Calculated properties

Nb2WSe4S2 (space group No. 8) by r2SCAN+D3(BJ) => crystal density 6.604 g/cc, average nearest-neighbor distance 2.483 angstrom, unit-cell parameter a 15.99 angstrom, cell parameter along the b axis 3.400 angstrom, unit-cell parameter c 7.386 angstrom, angle between the a and c axes of the conventional cell 110.1 °
Ca4GeTe2S3 (space group C2) by DFT-HSE06 => crystal density 3.631 g/cc, average nearest-neighbor distance 2.768 angstrom, unit-cell parameter a 13.25 angstrom, cell parameter along the b axis 6.060 angstrom, unit-cell parameter c 9.377 angstrom, angle between the a and c axes of the conventional cell 134.8 °
PdPt5Sn8 (space group No. 10) by DFT-PBEsol => crystal density 11.49 g/cc, average nearest-neighbor distance 2.702 angstrom, unit-cell parameter a 7.420 angstrom, cell parameter along the b axis 4.277 angstrom, unit-cell parameter c 9.570 angstrom, angle between the a and c axes of the conventional cell 104.9 °
Y6AsS5 (space group No. 12) by DFT-r2SCAN => crystal density 4.901 g/cc, average nearest-neighbor distance 2.780 angstrom, unit-cell parameter a 6.838 angstrom, cell parameter along the b axis 11.82 angstrom, unit-cell parameter c 6.832 angstrom, angle between the a and c axes of the conventional cell 109.4 °